Q: What does PET-OMat-S (machine-learned potential) give for Zn2WCu12 in C2/m?
A: The ΔH_f is 0.15 eV per atom.

Q: What does GGA-PBEsol give for W2RuPt in I4/mmm?
A: The ΔH_f is -0.18 eV per atom.

Task: estimate the PET-MAD-S 1.6 (machine-learned potential) result for Sr2Ir in Fm-3m.
Answer: ΔH_f -0.12 eV per atom

Task: estimate the MACE-MPA-0 (machine-learned potential) result for ZrTi5Pt4Ni2 in Pm.
Answer: ΔH_f -0.75 eV per atom

Q: What does SOGGA give for Li3PSe4 in Pmn21?
A: The ΔH_f is -0.71 eV per atom.

Task: estimate the HSE result for Ga7P2As3Sb2 in R3m.
Answer: ΔH_f -0.37 eV per atom

Task: estimate the r²SCAN result for LaIr2GeSi in I4mm.
Answer: ΔH_f -1.00 eV per atom

Task: estimate the TM result for Zr6IrBiSb in P-6.
Answer: ΔH_f -0.67 eV per atom

Q: What does GGA-PBEsol give for MgLaAg in P-62m?
A: The ΔH_f is -0.26 eV per atom.

Q: What does rVV10 give for VNi2Te3 in P21/m?
A: The ΔH_f is -0.24 eV per atom.

Task: estimate the HSE result for Mo2CoB2 in Immm (remark: doubtful: it includes the strain energy of another functional's geometry).
Answer: ΔH_f -0.38 eV per atom

Q: What does SevenNet-l3i5 (machine-learned potential) give for MoRhCo2 in P3m1?
A: The ΔH_f is 0.05 eV per atom.

Task: estimate the r2SCAN+rVV10 result for an isolated sheet of Pb3CdSSe3 in Imm2 (1-layer slab).
Answer: ΔH_f -0.51 eV per atom

Task: estimate the SevenNet-l3i5+D3(BJ) (machine-learned potential) result for an isolated sheet of Te2SeO7 in Pmn21 (1-layer slab).
Answer: ΔH_f -0.80 eV per atom

Task: estimate the GGA-PBEsol result for YIr4Ge6 in I-42m.
Answer: ΔH_f -0.51 eV per atom

Q: What does SevenNet-l3i5 (machine-learned potential) give for Ag4Ta3NbO12 in Im-3m?
A: The ΔH_f is -1.92 eV per atom.

Q: What does r2SCAN+rVV10 give for Co3RhTe4Br4 in R3m?
A: The ΔH_f is -0.46 eV per atom.

Q: What does HSE give for La2YNi in P4mm (remark: doubtful: it includes the strain energy of another functional's geometry)?
A: The ΔH_f is -0.12 eV per atom.

Q: What does GGA-PBEsol give for La8Ga6AlTl in Fmm2?
A: The ΔH_f is -0.52 eV per atom.

Q: What does optPBE-vdW give for HfZrS4 in Cm (remark: doubtful: it includes the strain energy of another functional's geometry)?
A: The ΔH_f is -1.74 eV per atom.

Q: What does HSE give for Co3Pd4Ni in P-6m2?
A: The ΔH_f is -0.16 eV per atom.

Q: What does MACE-MPA-0+D3(BJ) (machine-learned potential) give for BaScCuSe3 in Cmcm?
A: The ΔH_f is -1.55 eV per atom.

Task: estimate the DFT-LDA result for SnGe2Se2Te in Cmc21 (remark: doubtful: it includes the strain energy of another functional's geometry).
Answer: ΔH_f -0.16 eV per atom

Task: estimate the MACE-MPA-0 (machine-learned potential) result for TaW3 in Immm.
Answer: ΔH_f -0.09 eV per atom